{"formula": "reaction MoF5* + SiCl3* → MoF4* + SiCl3F* on Si-terminated hexagonal MoSi2(10-11)", "xc": "harmonic transition-state theory on RPBE//rev-vdW-DF2", "remark": "the surface itself rearranges; further bonds break past the saddle", "log10 of the forward rate constant in s⁻¹ (200 °C, per site at unit coverages)": -0.5, "log10 of the forward rate constant in s⁻¹ (300 °C, per site at unit coverages)": 1.9, "log10 of the forward rate constant in s⁻¹ (400 °C, per site at unit coverages)": 3.7, "log10 of the backward rate constant in s⁻¹ (300 °C, per site at unit coverages)": -3.8}
{"formula": "Rh(CH2CHCH2)3* → Rh(CH2CHCH2)2(CH2CCH2)* + H* step on the Si-terminated RhSi(011) slab (MnP prototype, axes b < a < c)", "xc": "harmonic transition-state theory on rev-vdW-DF2", "remark": "this method missed its lab check on barriers", "log10 of the forward rate constant in s⁻¹ (200 °C)": 5.9, "log10 of the forward rate constant in s⁻¹ (300 °C)": 7.2, "log10 of the forward rate constant in s⁻¹ (400 °C)": 8.1, "log10 of the backward rate constant in s⁻¹ (300 °C, per site at unit coverages)": -3.4, "log10 of the reaction probability per collision from the gas (300 °C)": -0.2}
{"formula": "SiICH3* → SiCH3* + I* on the Si-terminated NbSi2(10-12) surface", "xc": "harmonic transition-state theory on RPBE//rev-vdW-DF2", "log10 of the forward rate constant in s⁻¹ (200 °C)": 12.6, "log10 of the forward rate constant in s⁻¹ (300 °C)": 12.6, "log10 of the forward rate constant in s⁻¹ (400 °C)": 12.6, "log10 of the backward rate constant in s⁻¹ (300 °C, per site at unit coverages)": 4.2}
{"formula": "CH3NH* → CH3N* + H* on the Si-terminated TaSi2(10-12) surface", "xc": "harmonic transition-state theory on rev-vdW-DF2", "remark": "this method missed its lab check on barriers", "log10 of the forward rate constant in s⁻¹ (200 °C)": 3.0, "log10 of the forward rate constant in s⁻¹ (300 °C)": 4.8, "log10 of the forward rate constant in s⁻¹ (400 °C)": 6.1, "log10 of the backward rate constant in s⁻¹ (300 °C, per site at unit coverages)": 1.8}
{"formula": "HCO_ad → CH_ad + O_ad on δ-Ni2Si (100) (Ni-terminated, axes b < a < c)", "xc": "harmonic transition-state theory on optB88-vdW//rev-vdW-DF2", "remark": "the same calculation in rev-vdW-DF2 missed its lab check on barriers", "log10 of the forward rate constant in s⁻¹ (200 °C)": 1.7, "log10 of the forward rate constant in s⁻¹ (300 °C)": 3.7, "log10 of the forward rate constant in s⁻¹ (400 °C)": 5.0, "log10 of the backward rate constant in s⁻¹ (300 °C, per site at unit coverages)": 2.4}
{"formula": "reaction HCl* → Cl* + H* on Al-terminated θ-CuAl2(001) precovered with 9.6 Cl per nm²", "case": "periodic surface cell of 1.46 square nanometres", "xc": "harmonic transition-state theory on r²SCAN+rVV10//rev-vdW-DF2", "remark": "the same calculation in rev-vdW-DF2 missed its lab check on clean surfaces' barriers; the surface itself rearranges; the layer has a lower arrangement that the search missed; may include a further rebuilding of the surface", "log10 of the forward rate constant in s⁻¹ (200 °C)": 6.3, "log10 of the forward rate constant in s⁻¹ (300 °C)": 7.3, "log10 of the forward rate constant in s⁻¹ (400 °C)": 8.0}
{"formula": "loss of one F atom from adsorbed CF2O to the W(110) surface, leaving CFO* and F*", "xc": "harmonic transition-state theory on RPBE//rev-vdW-DF2", "remark": "the saddle is mainly another motion than the bond's breaking", "log10 of the forward rate constant in s⁻¹ (200 °C)": 11.0, "log10 of the forward rate constant in s⁻¹ (300 °C)": 11.2, "log10 of the forward rate constant in s⁻¹ (400 °C)": 11.3, "log10 of the backward rate constant in s⁻¹ (300 °C, per site at unit coverages)": -5.3, "log10 of the reaction probability per collision from the gas (300 °C)": -2.2}
{"formula": "the reaction Ti(CH3CH(CH2)CH3)CpCl2* → Ti(CH3C(CH2)CH3)CpCl2* + H* on Al-terminated γ-TiAl(110)", "xc": "harmonic transition-state theory on RPBE//rev-vdW-DF2", "remark": "may include the slab's own magnetism; the barrier may be too low, as DFT didn't follow the whole path; the barrier may be far too high, as the path may not begin at the reactant's lowest pose", "log10 of the forward rate constant in s⁻¹ (200 °C)": 5.1, "log10 of the forward rate constant in s⁻¹ (300 °C)": 6.4, "log10 of the forward rate constant in s⁻¹ (400 °C)": 7.4, "log10 of the backward rate constant in s⁻¹ (300 °C, per site at unit coverages)": 5.1}
{"formula": "reaction Al(EtCp)Cl2* → Al(EtCp)Cl* + Cl* on Al/Ir-terminated IrAl(110)", "xc": "harmonic transition-state theory on rev-vdW-DF2", "remark": "this method missed its lab check on barriers", "log10 of the forward rate constant in s⁻¹ (200 °C)": 8.5, "log10 of the forward rate constant in s⁻¹ (300 °C)": 9.3, "log10 of the forward rate constant in s⁻¹ (400 °C)": 9.8, "log10 of the backward rate constant in s⁻¹ (300 °C, per site at unit coverages)": 8.8, "log10 of the reaction probability per collision from the gas (300 °C)": 0.0}
{"formula": "reaction AlCpCl* → Al(Cp)* + Cl* on Al/Rh-terminated RhAl(110)", "xc": "harmonic transition-state theory on rev-vdW-DF2", "remark": "this method missed its lab check on barriers", "log10 of the forward rate constant in s⁻¹ (200 °C)": 6.8, "log10 of the forward rate constant in s⁻¹ (300 °C)": 8.1, "log10 of the forward rate constant in s⁻¹ (400 °C)": 9.0, "log10 of the backward rate constant in s⁻¹ (300 °C, per site at unit coverages)": 8.7}
{"formula": "surface decomposition of Ru(OH)* to Ru* + OH* over Ru(10-15)", "xc": "harmonic transition-state theory on optB88-vdW//rev-vdW-DF2", "remark": "the same calculation in rev-vdW-DF2 missed its lab check on barriers", "log10 of the forward rate constant in s⁻¹ (200 °C)": 7.9, "log10 of the forward rate constant in s⁻¹ (300 °C)": 8.8, "log10 of the forward rate constant in s⁻¹ (400 °C)": 9.5, "log10 of the backward rate constant in s⁻¹ (300 °C, per site at unit coverages)": 7.7}
{"formula": "the reaction CoH(PF3)2* → CoH(PF3)* + PF3* on Co/Si-terminated CoSi(100)", "xc": "harmonic transition-state theory on optB88-vdW//rev-vdW-DF2", "remark": "the same calculation in rev-vdW-DF2 missed its lab check on barriers", "log10 of the forward rate constant in s⁻¹ (200 °C)": 4.4, "log10 of the forward rate constant in s⁻¹ (300 °C)": 5.8, "log10 of the forward rate constant in s⁻¹ (400 °C)": 6.9, "log10 of the backward rate constant in s⁻¹ (300 °C, per site at unit coverages)": 3.0}
{"formula": "the reaction Ti(NH3)Br* → Ti(HBr)(NH2)* on N/Ti-terminated TiN(100)", "xc": "harmonic transition-state theory on rev-vdW-DF2", "remark": "this method missed its lab check on barriers; a lower path, on which other bonds change too, may exist", "log10 of the forward rate constant in s⁻¹ (200 °C)": -11.0, "log10 of the forward rate constant in s⁻¹ (300 °C)": -6.9, "log10 of the forward rate constant in s⁻¹ (400 °C)": -4.0, "log10 of the backward rate constant in s⁻¹ (300 °C)": 4.4}
{"formula": "CH2CHC* → CH2* + CHC* on Si-terminated PtSi(011) (b < a < c)", "xc": "harmonic transition-state theory on r²SCAN+rVV10//rev-vdW-DF2", "remark": "the same calculation in rev-vdW-DF2 missed its lab check on barriers", "log10 of the forward rate constant in s⁻¹ (200 °C)": -1.9, "log10 of the forward rate constant in s⁻¹ (300 °C)": 1.0, "log10 of the forward rate constant in s⁻¹ (400 °C)": 3.0, "log10 of the backward rate constant in s⁻¹ (300 °C, per site at unit coverages)": 5.4}
{"formula": "CNH(ads) → CN(ads) + H(ads) on Si-terminated C54-phase TiSi2(111)", "xc": "harmonic transition-state theory on rev-vdW-DF2", "remark": "this method missed its lab check on barriers; the surface itself rearranges", "log10 of the forward rate constant in s⁻¹ (200 °C)": 4.1, "log10 of the forward rate constant in s⁻¹ (300 °C)": 5.7, "log10 of the forward rate constant in s⁻¹ (400 °C)": 6.9, "log10 of the backward rate constant in s⁻¹ (300 °C, per site at unit coverages)": 4.3}
{"formula": "SiHCH3* → SiCH3* + H* on the Si-terminated CoSi2(111) surface", "xc": "harmonic transition-state theory on optB88-vdW//rev-vdW-DF2", "remark": "the same calculation in rev-vdW-DF2 missed its lab check on barriers; the barrier may be too low, as DFT didn't follow the whole path", "log10 of the forward rate constant in s⁻¹ (200 °C)": 4.2, "log10 of the forward rate constant in s⁻¹ (300 °C)": 5.7, "log10 of the forward rate constant in s⁻¹ (400 °C)": 6.7, "log10 of the backward rate constant in s⁻¹ (300 °C, per site at unit coverages)": 5.0}
{"formula": "Al(CH2CHCH2)_ads → Al_ads + CH2CHCH2_ads on Al/Ni-terminated NiAl(110)", "xc": "harmonic transition-state theory on r²SCAN+rVV10//rev-vdW-DF2", "remark": "the same calculation in rev-vdW-DF2 missed its lab check on barriers; the saddle has no imaginary mode on a rigid slab", "log10 of the forward rate constant in s⁻¹ (200 °C)": -1.2, "log10 of the forward rate constant in s⁻¹ (300 °C)": 1.0, "log10 of the forward rate constant in s⁻¹ (400 °C)": 2.6, "log10 of the backward rate constant in s⁻¹ (300 °C, per site at unit coverages)": 9.3}
{"formula": "decomposition of adsorbed Al(N(CH3)2)2(Me-amd) to adsorbed Al(N(CH3)2)(Me-amd) and N(CH3)2 on the (110) surface of CoAl terminated by aluminum and cobalt", "case": "Me-amd: N,N'-dimethylacetamidinate", "xc": "harmonic transition-state theory on optB88-vdW//rev-vdW-DF2", "remark": "the same calculation in rev-vdW-DF2 missed its lab check on barriers; the program warned about an electronic state; a lower path, on which other bonds change too, may exist", "log10 of the forward rate constant in s⁻¹ (200 °C)": 4.9, "log10 of the forward rate constant in s⁻¹ (300 °C)": 6.2, "log10 of the forward rate constant in s⁻¹ (400 °C)": 7.1, "log10 of the backward rate constant in s⁻¹ (300 °C, per site at unit coverages)": -1.2, "log10 of the reaction probability per collision from the gas (300 °C)": 0.0}
{"formula": "Ir(CO)* fragmentation yielding Ir* and CO* on IrSi(011) with Si as the terminating layer (crystal axes b < a < c)", "xc": "harmonic transition-state theory on r²SCAN+rVV10//rev-vdW-DF2", "remark": "the same calculation in rev-vdW-DF2 missed its lab check on barriers", "log10 of the forward rate constant in s⁻¹ (200 °C)": -4.7, "log10 of the forward rate constant in s⁻¹ (300 °C)": -1.7, "log10 of the forward rate constant in s⁻¹ (400 °C)": 0.4, "log10 of the backward rate constant in s⁻¹ (300 °C, per site at unit coverages)": 8.7}
{"formula": "reaction Ni(EtCp)* + O* → Ni* + cyclo[C(CH2CH3)(O)CHCHCHCH]* on Ni(111)", "xc": "harmonic transition-state theory on rev-vdW-DF2", "remark": "this method missed its lab check on barriers; close to its periodic image, so may depend on the cell's size; DFT didn't follow the whole path", "log10 of the forward rate constant in s⁻¹ (200 °C, per site at unit coverages)": -7.7, "log10 of the forward rate constant in s⁻¹ (300 °C, per site at unit coverages)": -4.2, "log10 of the forward rate constant in s⁻¹ (400 °C, per site at unit coverages)": -1.8, "log10 of the backward rate constant in s⁻¹ (300 °C, per site at unit coverages)": 7.6}
{"formula": "SiClI* dissociation to SiCl* + I* on the NiSi(111) surface exposing both Ni and Si", "xc": "harmonic transition-state theory on optB88-vdW//rev-vdW-DF2", "remark": "the same calculation in rev-vdW-DF2 missed its lab check on barriers; the surface itself rearranges; a bond is so stretched that an adsorbate may be little more than its pieces; the saddle has no imaginary mode on a rigid slab; the barrier may be too low, as DFT didn't follow the whole path", "log10 of the forward rate constant in s⁻¹ (200 °C)": 11.7, "log10 of the forward rate constant in s⁻¹ (300 °C)": 11.8, "log10 of the forward rate constant in s⁻¹ (400 °C)": 11.8}
{"formula": "the reaction Mo(NH)Cl2* → MoCl2* + NH* on Mo/N-terminated β-Mo2N(001)", "xc": "harmonic transition-state theory on RPBE//rev-vdW-DF2", "log10 of the forward rate constant in s⁻¹ (200 °C)": 1.0, "log10 of the forward rate constant in s⁻¹ (300 °C)": 3.0, "log10 of the forward rate constant in s⁻¹ (400 °C)": 4.4, "log10 of the backward rate constant in s⁻¹ (300 °C, per site at unit coverages)": 3.0}
{"formula": "the reaction CO* → C* + O* on Ir(211)", "xc": "harmonic transition-state theory on optB88-vdW//rev-vdW-DF2", "remark": "the same calculation in rev-vdW-DF2 missed its lab check on barriers", "log10 of the forward rate constant in s⁻¹ (200 °C)": -11.0, "log10 of the forward rate constant in s⁻¹ (300 °C)": -7.0, "log10 of the forward rate constant in s⁻¹ (400 °C)": -4.3, "log10 of the backward rate constant in s⁻¹ (300 °C, per site at unit coverages)": 1.1, "log10 of the reaction probability per collision from the gas (300 °C)": -2.2}
{"formula": "the reaction cyclo[C(CH2CH3)(O)CHCCHCH]* + O* → cyclo[C(CH2CH3)(O)CCCHCH]* + OH* on Rh(211)", "xc": "harmonic transition-state theory on RPBE//rev-vdW-DF2", "log10 of the forward rate constant in s⁻¹ (200 °C, per site at unit coverages)": 4.2, "log10 of the forward rate constant in s⁻¹ (300 °C, per site at unit coverages)": 5.8, "log10 of the forward rate constant in s⁻¹ (400 °C, per site at unit coverages)": 6.9, "log10 of the backward rate constant in s⁻¹ (300 °C, per site at unit coverages)": 2.3}
{"formula": "Al(N(CH3)2)2* + RuCl2(CO)3* → Al(N(CH3)2)2Cl* + RuCl(CO)3* on the Al-terminated RuAl(100) surface", "xc": "harmonic transition-state theory on rev-vdW-DF2", "remark": "this method missed its lab check on barriers; close to its periodic image, so may depend on the cell's size; a lower path, on which other bonds change too, may exist; a lower minimum lies just before the saddle", "log10 of the forward rate constant in s⁻¹ (200 °C, per site at unit coverages)": 10.9, "log10 of the forward rate constant in s⁻¹ (300 °C, per site at unit coverages)": 11.1, "log10 of the forward rate constant in s⁻¹ (400 °C, per site at unit coverages)": 11.4}
{"formula": "reaction Sc(CH3NC(CH3)NCH2)(Me-amd)* → Sc(Me-amd)* + CH3NC(CH3)NCH2* on Sc/Si-terminated ScSi(010) (axes c < a < b)", "case": "Me-amd: N,N'-dimethylacetamidinate", "xc": "harmonic transition-state theory on RPBE//rev-vdW-DF2", "remark": "the program warned about an electronic state", "log10 of the forward rate constant in s⁻¹ (200 °C)": -9.1, "log10 of the forward rate constant in s⁻¹ (300 °C)": -5.4, "log10 of the forward rate constant in s⁻¹ (400 °C)": -2.7, "log10 of the backward rate constant in s⁻¹ (300 °C, per site at unit coverages)": 6.2}
{"formula": "AlH(CH3)I* → Al(CH3)I* + H* on the Al-terminated Al3Ta(110) surface", "xc": "harmonic transition-state theory on r²SCAN+rVV10//rev-vdW-DF2", "remark": "the same calculation in rev-vdW-DF2 missed its lab check on barriers", "log10 of the forward rate constant in s⁻¹ (200 °C)": 6.4, "log10 of the forward rate constant in s⁻¹ (300 °C)": 7.7, "log10 of the forward rate constant in s⁻¹ (400 °C)": 8.6, "log10 of the reaction probability per collision from the gas (300 °C)": 0.0}
{"formula": "the reaction acac* + NH3* → Hacac* + NH2* on Pt(111)", "case": "Hacac: acetylacetone (enol), acac: acetylacetonate", "xc": "harmonic transition-state theory on RPBE//rev-vdW-DF2", "remark": "the barrier may be too low, as DFT didn't follow the whole path", "log10 of the forward rate constant in s⁻¹ (200 °C, per site at unit coverages)": 1.0, "log10 of the forward rate constant in s⁻¹ (300 °C, per site at unit coverages)": 3.0, "log10 of the forward rate constant in s⁻¹ (400 °C, per site at unit coverages)": 4.3, "log10 of the backward rate constant in s⁻¹ (300 °C, per site at unit coverages)": 8.3}
{"formula": "splitting of SiI2N(CH3)2* into N(CH3)2* and SiI2* on the tetragonal WSi2(112) surface with silicon as the outermost layer", "xc": "harmonic transition-state theory on optB88-vdW//rev-vdW-DF2", "remark": "the same calculation in rev-vdW-DF2 missed its lab check on barriers", "log10 of the forward rate constant in s⁻¹ (200 °C)": 12.1, "log10 of the forward rate constant in s⁻¹ (300 °C)": 12.3, "log10 of the forward rate constant in s⁻¹ (400 °C)": 12.4}
{"formula": "the reaction Sc(Me-amd)2* → Sc(Me-amd)* + Me-amd* on Al/Sc-terminated Al3Sc(111)", "case": "Me-amd: N,N'-dimethylacetamidinate", "xc": "harmonic transition-state theory on r²SCAN+rVV10//rev-vdW-DF2", "remark": "the same calculation in rev-vdW-DF2 missed its lab check on barriers", "log10 of the forward rate constant in s⁻¹ (200 °C)": 0.0, "log10 of the forward rate constant in s⁻¹ (300 °C)": 2.1, "log10 of the forward rate constant in s⁻¹ (400 °C)": 3.5, "log10 of the backward rate constant in s⁻¹ (300 °C, per site at unit coverages)": 7.5}
{"formula": "reaction 2 NH* → NH2* + N* on Hf/N-terminated HfN(100)", "xc": "harmonic transition-state theory on RPBE//rev-vdW-DF2", "remark": "the program warned about an electronic state; a lower minimum lies just before the saddle", "log10 of the forward rate constant in s⁻¹ (200 °C, per site at unit coverages)": 0.9, "log10 of the forward rate constant in s⁻¹ (300 °C, per site at unit coverages)": 2.7, "log10 of the forward rate constant in s⁻¹ (400 °C, per site at unit coverages)": 4.1}
{"formula": "dissociation step *SiF(CH3)3 → *SiF(CH3)2 + *CH3 on the (110) facet of Mo", "xc": "harmonic transition-state theory on RPBE//rev-vdW-DF2", "remark": "a lower path, on which other bonds change too, may exist; the reactant is unbound in this method, so this means little", "log10 of the forward rate constant in s⁻¹ (200 °C)": -5.7, "log10 of the forward rate constant in s⁻¹ (300 °C)": -2.6, "log10 of the forward rate constant in s⁻¹ (400 °C)": -0.4}